MACE-MPA-0 (machine-learned potential) gives orthorhombic Ge1 O8 Si1 Sn2 (space group #71) a shear modulus (Hill average) of 110.6 GPa, a Young's modulus (Hill average) of 279.8 GPa, a highest zone-centre vibration of the computed cell of 820.2 cm⁻¹, a Poisson's ratio (Hill average) of 0.265, a longitudinal speed of sound in a polycrystal of 7.561 km/s and a transverse speed of sound in a polycrystal of 4.278 km/s.
MACE-MPA-0+D3(BJ) (machine-learned potential) predicts that monoclinic Al3 As4 B2 In1 P2 (space group #5) has a volume of 20 Å³ per atom.
r2SCAN+D3(BJ) gives a freestanding sheet of tetragonal Bi2 O1 S2 (space group #129) (2 layers) an ionization potential of 5.1 eV.
revPBE predicts that the (112̄0) surface of trigonal Cr1 Mo2 N4 V1 (space group #164) (5.6 Å film) (remark: doubtful) has a work function of 3.7 eV.
DFT-PBEsol predicts that a slab cut parallel to the (111) plane of Ag3 In1 (about 10 Å thick) (remark: doubtful) has a density of states within about 0.2 eV of the Fermi level of 0.401 states/eV per atom.
DFT (LDA) predicts that the (112̄0) surface of rhombohedral Hg3 Se1 Te4 Zn2 (space group #160) (4.4 Å film) has an electron affinity of 3.6 eV.
DFT-PBE predicts that a neutral vacancy on the antimony sublattice (site 2 of 2) in monoclinic GST-225 (space group #8) (36-atom cell) has a mean outward shift of the defect site's first shell of neighbours of -0.072 Å and a largest shift of a host atom of 0.710 Å.
PET-OMat-S (machine-learned potential) gives Ni3Pt5GeSi3 (space group Pm) a shear modulus (Hill average) of 31.91 GPa, a Young's modulus (Hill average) of 90.04 GPa, a highest zone-centre vibration of the computed cell of 446.4 cm⁻¹, a Poisson's ratio (Hill average) of 0.411, a longitudinal speed of sound in a polycrystal of 4.075 km/s and a transverse speed of sound in a polycrystal of 1.584 km/s.
DFT-PBEsol gives the (112̄0) surface of trigonal Pd1 Se1 Te1 (space group #156) (5.9 Å film) a work function of 5.0 eV.
rev-vdW-DF2 predicts that a neutral Te-on-Pb antisite in rock-salt PbTe (space group Fm-3m) (32-atom cell, Te-rich) (remark: doubtful: it includes the strain energy of another functional's geometry) has a defect formation energy of 0.9 eV.
PBE+D3(BJ) gives a freestanding sheet of tetragonal stannous oxide (2 layers) an ionization potential of 4.5 eV. Experimentally, SnO (P4/nmm) has an ionisation energy of 4.65 eV (film, p-type, measured in air, photoelectron spectroscopy in air).
DFT-r2SCAN predicts that the (111) surface of cubic lead(II) fluoride (space group #225) (17.0 Å film) (remark: doubtful: it includes the strain energy of another functional's geometry) has a surface energy of 0.2 J/m².
DFT-PBEsol predicts that the (001) surface of tetragonal diiron arsenide (space group #129) (17.3 Å film) has a density of states within about 0.2 eV of the Fermi level of 0.893 states/eV per atom, a spin polarisation near the Fermi level of -59.40 % and a largest spin moment on one atom of 2.471 μB.
DFT-PBE gives IrNiSi2 (space group Pmm2) a density of states within about 0.4 eV of the Fermi level of 0.276 states/eV per atom.
revPBE gives the (111) surface of L12 Ni₃Fe (space group #221) (4.1 Å film) a net moment of 1.2 μB per atom.
revPBE predicts that gallium replacing silicon (site 3 of 4) in orthorhombic Hf1 Si4 Ti1 (space group #38) (12.5% Ga) has a density of states within about 0.4 eV of the Fermi level of 0.257 states/eV per atom.
DFT-PBE gives brizziite (sodium antimonate) a lattice constant a of 5.385 Å, a lattice constant c of 16.26 Å, a density of 4.703 g/cm³, a mean distance to the nearest neighbour of 2.081 Å and a shortest distance between two atoms of 2.015 Å. Experiment gives it a = 5.301, c = 15.932 Å (brizziite) and a density of 4.95 g/cm³ (brizziite, calculated from X-ray cell).
DFT-PBE gives InGa3O6 (space group Pc) an energy of mixing from In2O3 and Ga2O3 in the Pbcn structure of 15.39 meV/atom.
DFT-PBEsol gives the (110) surface of orthorhombic Ge1 Si3 (space group #51) (4.1 Å film, hydrogen-capped) an electron affinity of 3.1 eV.
DFT-PBEsol predicts that Mg substituting for Bi in a sheet of BiSbSe3 (1 in 4) has a lattice constant a of 3.992 Å, a lattice constant b of 6.987 Å, a height between the outermost atoms of 6.951 Å, a mean distance from the doped site to its 6 nearest neighbours of 2.778 Å and a change in area per atom of -1.891 %.
WC predicts that tellurium replacing chlorine in a sheet of As1 Cl1 Fe2 (25% Te) has a density of states within about 0.4 eV of the Fermi level of 0.559 states/eV per atom, a spin polarisation near the Fermi level of 23.98 %, a net spin moment of the cell of 17.65 μB and a largest spin moment on one atom of 2.357 μB.
DFT-PBEsol gives the (100) surface of orthorhombic Cr1 O4 Sn1 (space group #65) (13.0 Å film) a net moment of 0.3 μB per atom.
DFT (LDA) gives Al substituting for Sn (site 2 of 3) in Sn3Ge3N8 (space group Pm) (1 in 6) a substitution energy of -2.2 eV.
DFT-PBEsol gives nitrogen replacing oxygen in alpha-quartz germania (space group #152) (1 in 18) a net spin moment of the cell of 1 μB and a largest spin moment on one atom of 0.969 μB.